Nb4Fe2Rb2O13 (C2/m, monoclinic) / r2SCAN / max. atomic spin moment ms 3.670 μB
ScRuLa2O6 (P4/mmm, tetragonal) / HSEsol (remark: doubtful) / max. atomic spin moment ms 0.620 μB